Simulation summary

| crystal | symmetry | case | method | result |
|---|---|---|---|---|
| tetragonal Mg8ZnV6O24 | I-4 | temperature: 300 | hybrid DFT (HSE06) | lattice thermal conductivity (LTC) along the highest-LTC direction, HSE06-BTE, 300 K 3.27 W/m-K; average lattice thermal conductivity without isotope scattering at 300 K from the Boltzmann transport equation using HSE06 2.82 W/m-K; 4ph share of the total scattering rate of heat-carrying phonons at 300 K (HSE06 phonon BTE) 4.9 %; HSE06 BTE mean free path Λ50 at 50% thermal conductivity accumulation at 300 K 20.0 nm; κph(300 K) along a from HSE06 Boltzmann transport calculations 3.27 W/m-K; κ_lat along the b axis at 300 K from the phonon Boltzmann equation in HSE06 3.27 W/m-K |
| monoclinic Hg2GaTe3Br | Pc | - | r²SCAN+rVV10 | formation energy -0.34 eV atom⁻¹ |
| YRuO4 | P21/c | - | derived from displacements and Berry phases for the dielectric response (r²SCAN) | lowest polar phonon frequency 93 cm⁻¹ |
| rhombohedral Y2Al2C3(0001) slab | R-3m | - | DFT (r2SCAN) | E_surf 1.64 J/m² |